When an O atom (bonded to 2 In and 1 Ga; 3.89 Å from the defect) at an O vacancy holding two H (charge 0; as two H on metals; the missing O was bonded to 1 In and 3 Zn; nearest metals Zn at 1.9 Å, Zn at 2.1 Å, In at 2.1 Å, Zn at 2.8 Å and Zn at 3.3 Å) in amorphous 3:1:1 indium-gallium-zinc oxide is calculated with HSE06 on r2SCAN geometries (remark: such values missed their lab check; a learned potential made the glass), the oxygen-17 quadrupolar coupling C_Q is -4.00 MHz.

We ran HSE06 on r2SCAN geometries on an O atom (bonded to 3 Ga; 2.92 Å from the defect) (the higher in coupling of 2 such) at an O vacancy holding two H (charge +2; as one H on metal and a hydroxyl; the missing O was bonded to 1 In and 2 Ga; nearest metals Ga at 1.8 Å, In at 2.1 Å, Ga at 2.2 Å, In at 3.3 Å and Ga at 3.6 Å) in amorphous In-Ga mixed oxide with a molar In-to-Ga ratio of 1:2 (remark: such values missed their lab check; a learned potential made the glass; the structure isn't a minimum in HSE06) and found that its oxygen-17 quadrupolar coupling C_Q is 6.67 MHz.

We ran LAK on r2SCAN geometries on an O atom (bonded to 4 In; to 3 In without the defect; 2.78 Å from the defect) at an O vacancy holding one H (charge -1; as H on metal; the missing O was bonded to 3 In and 1 Ga; nearest metals Ga at 1.6 Å, In at 2.2 Å, In at 2.4 Å, In at 2.5 Å and Ga at 3.4 Å) in amorphous In-Ga-Zn oxide (In:Ga:Zn = 2:1:2) (remark: such values missed their lab check; a learned potential made the glass; it may ionize in a larger cell; metals trap two of the electrons, and in HSE06 such forms are almost never as stable as charge +1; includes a lasting rearrangement of the glass; the sign means little, as η is near 1) and found that its oxygen-17 quadrupolar coupling C_Q is 2.70 MHz.

When an O atom (bonded to 1 Ga and 3 Zn at 1.87 to 2.23 Å) in amorphous 1:1:2 indium-gallium-zinc oxide (non-defective cell, melt-quench realization 1) is calculated with LAK on r2SCAN geometries (remark: such values missed their lab check; a learned potential made the glass), the oxygen-17 quadrupolar coupling C_Q is -2.92 MHz.

We ran LAK on r2SCAN geometries on an O atom (bonded to 2 In and 1 Zn; to 2 In and 2 Zn without the defect; 3.56 Å from the defect) at an O vacancy holding two H (charge +2; as one H on metal and a hydroxyl; the missing O was bonded to 3 In and 1 Zn; nearest metals In at 2.0 Å, Zn at 2.1 Å, In at 2.3 Å, In at 2.7 Å and Ga at 3.1 Å) in amorphous 4:2:3 indium-gallium-zinc oxide (remark: such values missed their lab check; a learned potential made the glass) and found that its oxygen-17 quadrupolar coupling C_Q is 5.39 MHz.

When an O atom (bonded to 1 In, 2 Ga and 1 Zn at 1.83 to 2.15 Å) in InGaZnO4 in the amorphous phase (non-defective cell, melt-quench realization 2) is calculated with r2SCAN with semicore states (remark: such values missed their lab check; a learned potential made the glass), the oxygen-17 quadrupolar coupling C_Q is -2.73 MHz.

We ran r2SCAN with semicore states on an O atom (bonded to 3 In at 2.05 to 2.12 Å) in amorphous 10:1:1 indium-gallium-zinc oxide (non-defective cell, melt-quench realization 1) (remark: such values missed their lab check; a learned potential made the glass) and found that its oxygen-17 quadrupolar coupling C_Q is 4.30 MHz.

We ran HSE06 on r2SCAN geometries on an O atom (bonded to 3 Ga; 3.12 Å from the defect) at interstitial H (charge -1; as a hydroxyl; nearest metals Ga at 2.4 Å, Zn at 2.6 Å, Zn at 2.6 Å, In at 2.8 Å and Ga at 2.9 Å) in amorphous 2:2:1 indium-gallium-zinc oxide (remark: such values missed their lab check; a learned potential made the glass; it may ionize in a larger cell; metals trap two of the electrons, and in HSE06 such forms are almost never as stable as charge +1) and found that its oxygen-17 quadrupolar coupling C_Q is 4.78 MHz.

We ran LAK on r2SCAN geometries on an O atom (bonded to 3 In; 3.01 Å from the defect) at interstitial H (charge -1; as a hydroxyl; nearest metals In at 2.6 Å, In at 2.7 Å, In at 2.8 Å, In at 2.9 Å and In at 2.9 Å) in amorphous In-Zn mixed oxide with a molar In-to-Zn ratio of 5:1 (remark: such values missed their lab check; a learned potential made the glass; it may ionize in a larger cell; metals trap two of the electrons, and in HSE06 such forms are almost never as stable as charge +1; includes a lasting rearrangement of the glass) and found that its oxygen-17 quadrupolar coupling C_Q is 4.69 MHz.

When an O atom (bonded to 1 In and 2 Ga at 1.86 to 2.18 Å) in amorphous In-Ga mixed oxide with a molar In-to-Ga ratio of 1:1 (non-defective cell, melt-quench realization 3) is calculated with LAK on r2SCAN geometries (remark: such values missed their lab check; a learned potential made the glass), the oxygen-17 quadrupolar coupling C_Q is 5.29 MHz.

When an O atom (bonded to 1 In and 2 Ga; 2.68 Å from the defect) at an O vacancy (charge +2; the missing O was bonded to 1 In and 2 Ga; nearest metals Ga at 2.1 Å, Ga at 2.3 Å, Ga at 2.5 Å, In at 2.9 Å and Ga at 2.9 Å) in amorphous 1:4:1 indium-gallium-zinc oxide is calculated with DFT-r2SCAN (remark: such values missed their lab check; a learned potential made the glass), the oxygen-17 quadrupolar coupling C_Q is 5.71 MHz and the EFG asymmetry parameter η is 0.42.

We ran DFT-r2SCAN on an O atom (bonded to 2 In and 2 Ga; 3.92 Å from the defect) at an O vacancy (charge 0; the missing O was bonded to 1 In, 1 Ga and 1 Zn; nearest metals Zn at 1.5 Å, Ga at 1.6 Å, In at 2.5 Å, Ga at 3.1 Å and Ga at 3.1 Å) in amorphous 1:3:2 indium-gallium-zinc oxide (remark: such values missed their lab check; a learned potential made the glass; the sign means little, as η is near 1) and found that its oxygen-17 quadrupolar coupling C_Q is 3.41 MHz and its EFG asymmetry parameter η is 0.94.